r2SCAN predicts that ThMnGe2 [Cmcm, #63] has a net moment of 0.00 μB per atom.

r2SCAN+U+rVV10 gives MnCl2 [Pbcn, #60] a net moment of 0.00 μB per atom.

r2SCAN gives NaBeAlF6 [P-31c] a net moment of 0.00 μB per atom.

r2SCAN gives Lu4MnS7 [Cm, #8] a net moment of 0.00 μB per atom.

r2SCAN+rVV10 predicts that BaIn2P2 [P21/m, #11] has a net moment of 0.00 μB per atom.

r2SCAN gives LaCrSe2Cl [Cmcm, #63] a net moment of 0.00 μB per atom.

r2SCAN+U predicts that Ca7Mn3F20 [P2/m] has a net moment of 0.00 μB per atom.

r2SCAN predicts that Mn9Al [C2221, #20] (remark: the magnetic order is undecided) has a net moment of 0.40 μB per atom.

PBE predicts that LiVSi2O6 [C2/c, #15] has a net moment of 0.00 μB per atom.

r2SCAN gives Hf2FeCo2Si [Cmcm, #63] (remark: the magnetic order is undecided) a net moment of 0.42 μB per atom.

r2SCAN+rVV10 gives colquiriite-type LiSrAlF6 a net moment of 0.00 μB per atom.

r2SCAN gives Na3Al(BO3)2 [P-3, #147] a net moment of 0.00 μB per atom.